[r2SCAN+rVV10] an SnS-type monolayer of Pb2SSe (Pb and S above, Pb and Se below), relaxed from a polar start (remark: not checked against measurements): shortest Pb–S bond length for 5-coordinate Pb = 2.68 angstrom, longest Pb–S contact around Pb in 5-fold coordination = 3.19 angstrom, shortest Pb–Se bond length for 5-coordinate Pb = 2.78 angstrom, longest Pb–Se contact around Pb in 5-fold coordination = 3.08 angstrom